When an oxygen divacancy (VO–VO) in monoclinic ZrO$_2$ (charge +1, spin 1/2, on the O site with 4 Zr at a mean 2.21 Å and the O site with 3 Zr at a mean 2.09 Å, about C1 symmetry, nucleus: Zr with 5 O at 2.03 to 2.23 Å, 3.47 Å from the atom with the most spin) is calculated with DD-PBE0 on HSE06 geometries (remark: hardly checked against measurements for such a metal; much of the isotropic part may be the PAW potential's error; the isotropic part is numerically unsure by about 3 MHz; the orbital term is left out, and may be large; the isotropic part lacks core polarization), the isotropic ⁹¹Zr hyperfine coupling a is -15.5 MHz. When interstitial N (N$_\text{i}$) in ordered Hf$_{0.5}$Zr$_{0.5}$O$_2$ [Pc] (polar orthorhombic phase, Hf and Zr in alternate (001) planes, charge 0, spin 1/2, about C1 symmetry, nucleus: Zr with 7 O at 2.02 to 2.25 Å and 1 N at 2.89 Å, 2.89 Å from the atom with the most spin) is calculated with r2SCAN on HSE06 geometries (remark: the isotropic part is numerically unsure by about 3 MHz; the isotropic part lacks core polarization; in a test radical the isotropic part was over 25% off the all-electron value), the isotropic ⁹¹Zr hyperfine coupling a is -5.55 MHz.